Computed values

Compound, System, Theory, Remark, Result
In_Ge or In_Si at the Ge/Si0.25Ge0.75(001) heterointerface, 1.59×10¹⁴ cm⁻², r2SCAN, the alloy is an ordered stand-in, "E(Ge site, 1st atomic layer of Ge) − E(main interface site) 0.02 eV; energy at the substitutional site in the second Ge atomic layer relative to the main interface site 0.00 eV; total energy with the impurity replacing Ge in the interior of Ge minus that with it at the main interface site -0.02 eV"
Pmc2_1 InGaN2(010) [wurtzite (10-10)] grown on I-42d SiO2(110), -, r2SCAN+rVV10, -, closest atomic contact across the interface 1.73 Å
La(111) on Hf-ended orthorhombic perovskite-type SrHfO3(010), -, r2SCAN+rVV10, -, interfacial separation 2.29 Å
GaN(10-10) with a RuSb overlayer, -, r2SCAN, -, interfacial energy σ 1.82 J/m²